| Formula | Symmetry | System | Functional | Remark | Result | measured |
|---|---|---|---|---|---|---|
| 2H-tungsten diselenide | P6_3/mmc, no. 194 | Cu in an interstitial position (Cu_i) | HSE06 + a hydrogenic model with r2SCAN's band mass | a lower state may be missing; a less sure level; less sure for a partly filled d or f shell; this method missed its lab check | trap level Et − Ev (1+/0) 1.46 eV; trap depth Ec − Et (1+/0) 0.06 eV | - |
| 2H-molybdenum disulphide | - | Sc-for-Mo substitution (Sc_Mo) | G₀W₀@r2SCAN + r2SCAN+rVV10 relaxation energies | less sure for a partly filled d or f shell; a charge may not be stable; an unsure finite-size correction; a doubtful quasiparticle; not converged with the cell's size; not checked against measurements | trap level Et − Ev (2−/3−) 1.53 eV | - |
| HZO | Cmmm, no. 65 | Si-for-O substitution (Si_O), 4g site, 1 × Hf + 2 × Zr at avg. 2.10 Å | G₀W₀@r2SCAN + r2SCAN relaxation energies | a charge may not be stable; the host's gap may be too narrow; the carriers probably lie mostly on the host's atoms; not converged with the cell's size; not checked against measurements | trap level Et − Ev (2−/3−) 4.82 eV; trap level Et − Ev (3−/4−) 4.95 eV | - |
| cristobalite-like germanium diselenide | I-42d, no. 122 | H-for-Se substitution (H_Se) | HSE06 | a charge may not be stable; the host's gap may be too narrow; this method missed its lab check | trap level Et − Ev (1+/0) 0.96 eV; trap depth Ec − Et (1+/0) 1.51 eV; trap level Et − Ev (0/1−) 1.00 eV; trap depth Ec − Et (0/1−) 1.47 eV | - |
| zinc(II) oxide | - | Cr-for-Zn substitution (Cr_Zn) | HSE06 | less sure for a partly filled d or f shell; the host's gap may be too narrow; this method missed its lab check | trap level Et − Ev (2+/1+) 1.49 eV; trap depth Ec − Et (2+/1+) 1.05 eV | - |
| β-Si3N4 | P63/m | interstitial Pt, net spin 1 μB at charge -1 and 0 μB at charge -2 | HSE06 | one charge is never the lowest (negative U) | trap level Et − Ev (1−/2−) 4.04 eV; trap depth Ec − Et (1−/2−) 1.73 eV | - |
| gallium(III) arsenide | - | Cl-for-As substitution (Cl_As) | G₀W₀@r2SCAN + r2SCAN relaxation energies | spin-orbit coupling matters here, and is left out; not converged with the cell's size; not checked against measurements | trap level Et − Ev (2+/0) 1.07 eV | - |
| N interstitial impurity inside a free-standing trigonal-prismatic (2H) MoTe2 monolayer | - | - | r2SCAN+rVV10+SOC | such values missed their lab check | trap level Et − Ev (1−/2−) 1.55 eV; trap depth Ec − Et (1−/2−) -0.51 eV; (-1/-2) charge transition level relative to the vacuum level -3.40 eV | - |
| extra Ru atom in organosilicate glass (SiCOH) with CH2 as a quarter of its bridges | - | ground-state site in each structural model, averaged over models | PBEsol on r2SCAN geometries | not checked against measurements; the glass is a bond-switching model; this method may prefer other sites | trap level Et − Ev (1+/0) 1.05 eV; trap level Et − Ev (0/1−) 3.40 eV | - |
| zinc-blende AlAs | F-43m | Co on Al's site, net spin 2 μB at charge 0 and 3 μB at charge -1 | r2SCAN | this method missed its lab check | trap level Et − Ev (0/1−) 0.30 eV; trap depth Ec − Et (0/1−) 1.51 eV | - |
| m-hafnia | - | Ni-for-Hf substitution (Ni_Hf), overall spin moment 2 μB when the defect charge is -2, 1 μB when it is -3 | r2SCAN | this method missed its lab check | trap level Et − Ev (2−/3−) 4.48 eV; trap depth Ec − Et (2−/3−) 0.11 eV | - |
| zincblende boron phosphide | F-43m, no. 216 | Si in an interstitial position (Si_i) | HSE06 | a lower state may be missing; a charge may not be stable; this method missed its lab check | trap level Et − Ev (2+/1+) 0.76 eV; trap depth Ec − Et (2+/1+) 1.20 eV; trap level Et − Ev (1+/0) 0.77 eV; trap depth Ec − Et (1+/0) 1.19 eV | - |
| indium gallium zinc oxide | R3m, no. 160 | Fe-for-Ga substitution (Fe_Ga) | r2SCAN with HSE06 band edges | less sure for a partly filled d or f shell; the host's gap may be too narrow; this method missed its lab check | trap level Et − Ev (1+/0) 1.36 eV; trap depth Ec − Et (1+/0) 1.67 eV | - |
| β-gallium(III) oxide | - | Mg-for-Ga substitution (Mg_Ga), most stable configuration of each charge state | HSE06 | not checked against measurements | trap level Et − Ev (0/1−) 0.80 eV; pressure coefficient of ε(0/-1) − EV -6 meV/GPa; d[EC − ε(0/-1)]/dP 52 meV/GPa | Ga2O3 (β, C2/m): defect level above the valence band 1.1 eV (single crystal, for Mg, acceptor (0/-), level assumed equal to activation energy, resistivity activation energy) |
| α-aluminum oxide | R-3c, no. 167 | Pt-for-Al substitution (Pt_Al) | HSE06 | spin-orbit coupling matters here, and is left out; less sure for a partly filled d or f shell; the host's gap may be too narrow | trap level Et − Ev (1+/0) 4.05 eV; trap depth Ec − Et (1+/0) 4.06 eV; trap level Et − Ev (0/1−) 4.76 eV; trap depth Ec − Et (0/1−) 3.35 eV | - |
| aluminum nitride | - | C in an interstitial position (C_i), M_tot = 0 μ_B at q = +2, M_tot = 1 μ_B at q = +1, metastable state at q = +2 | r2SCAN | this method missed its lab check | trap level Et − Ev (2+/1+) 1.48 eV; trap depth Ec − Et (2+/1+) 3.43 eV | - |